| formula | symmetry | case | method | remark | result |
|---|---|---|---|---|---|
| β-Ga2O3 | C2/m | chlorine-on-oxygen substitution neighboring a beryllium-on-gallium substitution, charge +2, at a 4-fold site of Ga and a 3-fold site of O, C1 symmetry, local vibrational mode: the 2nd highest of 2 | r2SCAN | the ground state's spin is unsure; may lie within the host's longitudinal optical band | mode kinetic energy fraction on the defect Be 0.51; squared amplitude of the normalised mass-weighted eigenvector on one O atom at a distance of 1.62 Å from the defect Be 0.10; squared amplitude of the normalised mass-weighted eigenvector on one O atom at a distance of 1.58 Å from the defect Be 0.09; mode KE fraction on one nearby O 0.06; squared amplitude of the normalised mass-weighted eigenvector on one O atom at a distance of 1.57 Å from the defect Be 0.05 |
| AlSc | Pm-3m | vacancy-mediated niobium diffusion, substitutional on the Sc site, paired with V_Sc | optB86b-vdW on r2SCAN geometries | not checked against measurements; the whole cell distorts, so it may depend on the cell's size; activation energies built on it missed their lab check | Em (3D) 1.66 eV; maximum saddle-point energy of the dopant-moving jumps, with the lowest dopant–vacancy pair as zero 1.66 eV |